At the r2SCAN+rVV10 level, 4-layer WSe2 with AbA BcB AbA BcB stacking (bottom-up stacking notation, uppercase anions, clamped-ion calculation with symmetric dual-gate doping and 300 K carriers) (remark: not checked against measurements) shows a proportion of carriers residing in layer 3 from the bottom for a total sheet hole density of 1×10¹³ cm⁻² of 0.35, a proportion of carriers residing in layer 4 from the bottom for a total sheet hole density of 1×10¹³ cm⁻² of 0.13, a proportion of carriers residing in layer 1 from the bottom for a total sheet hole density of 0.3×10¹³ cm⁻² of 0.11, a proportion of carriers residing in layer 2 from the bottom for a total sheet hole density of 0.3×10¹³ cm⁻² of 0.42, a proportion of carriers residing in layer 3 from the bottom for a total sheet hole density of 0.3×10¹³ cm⁻² of 0.36 and a proportion of carriers residing in layer 4 from the bottom for a total sheet hole density of 0.3×10¹³ cm⁻² of 0.10.

At the rev-vdW-DF2//r2SCAN+rVV10 level, hexafluorobutadiene adsorbed on bare anatase TiO2(101) (intact molecule, surface coverage 0.86 nm^-2) (remark: not checked against measurements; at best metastable, as a reacted form is lower in r2SCAN+rVV10) shows an adsorption energy (negative if bound) of -0.60 eV.

At the r2SCAN with HSE06 band edges level, a hafnium substitutional on zirconium in zirconium silicate (ZrSiO4) [I4_1/amd] (at the chemical-potential limit giving the lowest formation energy, Δμ(Hf) = -2.12 eV, Δμ(Zr) = -1.96 eV (elemental references)) (remark: not checked against measurements) shows a formation energy in the 0 charge state with the Fermi level at the valence band maximum of 0.01 eV and a defect formation enthalpy with the Fermi energy at midgap of 0.01 eV.

At the binary-encounter-Bethe (BEB) theory on Hartree-Fock orbitals with an ωB97M-V threshold level, gaseous MgF2 (name: magnesium difluoride) (remark: not checked against measurements; its ionization threshold is unsure; may be too high, from the shift of the highest orbital) shows a 15 eV total electron ionisation (EI) cross-section of 0.227 Å², a 20 eV total electron ionisation (EI) cross-section of 1.14 Å², a 30 eV total electron ionisation (EI) cross-section of 2.56 Å², a 50 eV total electron ionisation (EI) cross-section of 3.93 Å², a 70 eV total electron ionisation (EI) cross-section of 4.46 Å² and a 100 eV total electron ionisation (EI) cross-section of 4.64 Å².

According to B2GP-PLYP-D3(BJ)//ωB97X-D3(BJ), the gas-phase ion-pair formation e⁻ + ScCl3(OMe2) → ScCl2(OMe2)⁺ + Cl⁻ + e⁻ (remark: not checked against measurements) has a thermochemical threshold Eth(0 K) of 7.73 eV.

At the B3LYP-D4/C-PCM level, the first transition state in the aqueous cleavage of the Si-O bond of Si(OH)3-OH by HF with HCl (3 further explicit waters, etchant at 1 mol/L, its parts already together, associative path; at this point: Si-F forms and H transfer) shows a Si–O_LG distance (LG: leaving group) of 1.680 angstrom, an abs(ν_imag) of 170 cm^-1, a Si-F distance (forming bond) of 2.111 angstrom and an angle of the bond being formed to the leaving-group bond of 82 deg.

According to optB88-vdW//r2SCAN+rVV10, MoCl5 adsorbed on a full inhibitor layer of bis(dimethylamino)dimethylsilane (bound by SiMe2(NMe2)2 → SiC4H12N* + C2H6N*; 1.3 per nm²) on clean tungsten (110) surface (surface cell area 1.48 nm²) (remark: not checked against measurements; the adsorbed precursor is ionized, so this holds only at about one per cell) has a molecular adsorption energy (negative if bound) of -1.85 eV.

At the r2SCAN with HSE06 band edges level, a copper interstitial in cubic diamond (carbon) (remark: a lower state may be missing; less sure for a partly filled d or f shell; the host's gap may be too narrow) shows a (+1/0) level relative to the valence band maximum of 3.17 eV, a (+1/0) level's depth below the conduction band minimum of 2.13 eV, a (0/−2) level relative to the valence band maximum of 4.35 eV and a (0/−2) level's depth below the conduction band minimum of 0.95 eV.

According to transition-state theory on HSE06-D3(BJ)//r2SCAN+rVV10, MoCl5 adsorbed on a full inhibitor layer of ethanol (bound by EtOH + OH* → C2H5O* + H2O; 5.9 per nm²) on amorphous HfO2 surface with an OH density of 6.7 nm⁻² (in-plane cell area 1.19 nm², pressure of the gas 10 Pa) (remark: not checked against measurements; its electronic state is in doubt; one patch of a glass that a learned potential made; with estimated vibrations) has a common logarithm of the fraction of sites occupied by the intact molecule at equilibrium at 400 °C, disregarding reactions of -7.8.

According to rev-vdW-DF2, gaseous Zn2(C8H18NO)2(Et)2 in the saturated vapor over solid Zn2(C8H18NO)2(Et)2 (C8H18NO has SMILES CC(CC(C)(C)[O-])N(C)C) (molecular solid, space group: P-1, formula units per primitive cell: 1) (remark: this method missed its lab check on differences between like compounds; melting and decomposition are ignored; this method overstates metal-organics' vapor pressures, on average over tenfold; this functional's sublimation energies depend on the pseudopotentials) has an amount fraction at the temperature at which the equilibrium vapour pressure is 1 Torr of 0.95.

According to r2SCAN+rVV10 on r2SCAN geometries, the recoil ejection of F from the surface of F/Si(100) at a coverage of 10.2 nm⁻² (substrate initially bare with p(2×2) buckled dimers) (outermost F atom with 1 F-Si bond to the surface, recoil along the outward surface normal, 1.18 nm² cell, 0 K) (remark: the same calculation in r2SCAN missed its lab check on differences between elements' cohesive energies) has a neutral F removal energy at frozen geometry of 5.78 eV.

According to rev-vdW-DF2, a bilayer of α-In2Se3-type Ga2Se3 (fourfold side down) in AbBcA AcCbA stacking (sites lettered from the bottom, anions in capitals) (remark: not checked against measurements; rough, as the gap is nearly or fully closed) has an electrostatic potential difference (vacuum above minus vacuum below) of -1945.1 mV.

At the CCSD(T)//PBE0-D3(BJ) level, the gas-phase reaction CH3CH2I → C2H4 + HI (remark: not checked against measurements) shows a reaction enthalpy at 298 K of 88.7 kJ/mol.

According to r2SCAN+rVV10//rev-vdW-DF2, the reaction Mo((CH3)3CN)2* → Mo((CH3)3CN)* + (CH3)3CN* on Si-terminated Mo3Si(110) (remark: the same calculation in rev-vdW-DF2 missed its lab check) has an activation barrier relative to the adsorbed reactant of 1.25 eV.

According to BEEF-vdW + harmonic transition-state theory on rescaled rev-vdW-DF2 geometries and vibrations, nitrogen ingress at the (0001) face of ruthenium (weakest-bound N_ads of 6 per cell (10.5 atoms nm⁻²), starting in the first 2.15 Å below the surface and ending 2.15–4.3 Å below it, both at minimum-energy sites, coadsorbates staying on the surface) (remark: not checked against measurements) has a log₁₀ rate constant (s⁻¹) at 200 °C of -3.6, a log₁₀ rate constant (s⁻¹) at 300 °C of -0.6 and a log₁₀ rate constant (s⁻¹) at 400 °C of 1.4.

According to PBEsol, the Al vacancy at the C15-Al2Ca(311) surface with Ca termination (lowest-energy termination, no surface reconstruction) (remark: not checked against measurements; this ideal face wouldn't be stable in equilibrium) has an effective energy of formation at 300 °C with respect to the bulk stoichiometric crystal of 0.23 eV.

At the harmonic transition-state theory on rev-vdW-DF2 level, the reaction Al(C2H5)I2* → AlI2* + C2H5* on Al-terminated γ-TiAl(110) (remark: this method missed its lab check on barriers; the saddle has no imaginary mode on a rigid slab) shows a decadic logarithm of the forward rate coefficient in s⁻¹ at 200 °C of 9.5, a decadic logarithm of the forward rate coefficient in s⁻¹ at 300 °C of 10.0, a decadic logarithm of the forward rate coefficient in s⁻¹ at 400 °C of 10.3, a log10(k_rev/s⁻¹) at 300 °C, per site at unit coverages of 11.0 and a common logarithm of the reaction probability per molecule striking the surface from the gas at 300 °C of 0.0.

According to PBE0-D3(BJ)//ωB97X-D3(BJ), the gas-phase dissociative ionization e⁻ + ZrCpF3 → ZrCpF2 + F⁺ + 2 e⁻ (remark: not checked against measurements) has a thermochemical threshold Eth(0 K) of 23.72 eV.

According to PBEsol + Landauer transport, the Σ5 (201) twin boundary in B20 CoSi (remark: the same calculation in r2SCAN missed its lab check on pure metals' clean boundaries; sensitive to the cell, as the crystal has few channels; its magnetic state is unsure) has a specific resistance of 36.5 fΩ m², a mean electron reflectivity of 73.3 % and an area-normalised Landauer conductance, G/A of 0.02005 ×10¹⁵ S/m².

At the HSE06 level, fluorine diffusing interstitially in hexagonal lanthanum oxide [P-3m1] (path: the lowest for long-range travel within one plane, charge -1) (remark: not checked against measurements) shows a ΔP_min, lowest principal value of the transition-state elastic dipole tensor less the orientational average of the ground-state one (P > 0 for expansion) of 4.9 eV, a second-largest eigenvalue of the migration dipole tensor P_sad − ⟨Pgs⟩, ground state averaged over its orientations, positive sign for dilation of 11.3 eV and a largest principal value of the saddle-point elastic dipole tensor relative to the orientationally averaged ground-state dipole tensor (positive for lattice expansion) of 20.1 eV.

According to RPBE + transition-state theory with r2SCAN vibrations, interstitial aluminum in copper dialuminide (CuAl2) [I4/mcm] (remark: the same calculation in r2SCAN missed its lab check on diffusion in compounds; its lowest form is Al on Cu's site plus Cu interstitial) has a log10 D_defect (cm²/s) at 300 °C, in-plane (⊥ c) of -8.4.

At the PBE0-D3(BJ)//ωB97X-D3(BJ) level, the loss of O⁻ from GeOBr on gas-phase electron attachment to leave neutral GeBr (remark: not checked against measurements) shows a thermochemical threshold Eth(0 K) of 2.64 eV.

At the HSE06 on r2SCAN+rVV10 geometries level, wurtzite AlN with 50% Cr on the cation sublattice (stress-free, one Al24Cr24N48 SQS, homogeneous ferroelectric reversal along the path through the layered-hexagonal nonpolar reference) (remark: a structure wasn't relaxed in its final electronic state; an electronic state is unsure; a structure has almost no gap, so the k-mesh may be too coarse) shows a calculated E_gap (at the transition state) of 1.0 eV.

At the r2SCAN level, an O atom (bonded to 1 Ga and 2 Zn; 2.77 Å from the defect) at an O vacancy (charge 0; the missing O was bonded to 1 In and 3 Zn; nearest metals In at 1.6 Å, Zn at 1.8 Å, Zn at 2.3 Å, Zn at 2.4 Å and Ga at 3.6 Å) in a-InGaZnO (In:Ga:Zn = 1:1:2) (remark: not checked against measurements; a learned potential made the glass; with the core hole its sign may differ) shows a ΔEB(O 1s, initial state) with respect to the pristine-film O average of -0.16 eV and a ΔEB(O 1s, initial state) with respect to the same site in the defect-free cell of 0.19 eV.